At the DFT-r2SCAN level, Cr at the Σ11 (113)[1-10] symmetric tilt grain boundary in fcc Cu (substituting for Cu 1.2 Å from the boundary plane, one solute atom per 0.85 nm²) (remark: this method missed its lab check) shows a dopant or impurity segregation energy, bulk Cu substitutional site as zero (negative if trapped) of 0.00 eV.

At the DFT-PBEsol level, Cr solute atom at a CSL interface of Cu(111) and Ru(0001) (areal solute density 1/0.72 nm⁻², commensurate 13:12 surface cells, θ = 16.1°, ε(Ru) = -2.7%, -2.7%) (remark: not checked against measurements; an idealized interface, with no sites tried inside the Ru) shows a solute segregation energy to the lowest-energy site from a substitutional site in bulk Cu (negative if bound) of -0.42 eV.